crystal & theory & remark & result \\
\hline
gas-phase reaction RuCl3 → RuCl2 + Cl & ωB97M(2)//PBE0-D3(BJ) & not checked against measurements; spin-orbit coupling is treated only roughly & bond dissociation enthalpy at 298 K 240.1 kJ/mol \\
the gas-phase reaction CuCl(NH3) → CuCl + NH3 & CCSD(T)//PBE0-D3(BJ) & - & bond dissociation enthalpy at 298 K 188.6 kJ/mol \\
gas-phase reaction BMe2(nBu) → BMe2 + nBu & ωB97M-V//PBE0-D3(BJ) & not checked against measurements & bond dissociation enthalpy at 298 K 425.9 kJ/mol; reaction free energy at 298 K and 1 bar 369 kJ/mol; reaction free energy at 500 K and 1 bar 328 kJ/mol; reaction free energy at 700 K and 1 bar 288 kJ/mol \\
gas-phase reaction HfH4 → HfH3 + H & ωB97M(2)//PBE0-D3(BJ) & not checked against measurements & bond dissociation enthalpy at 298 K 330.6 kJ/mol \\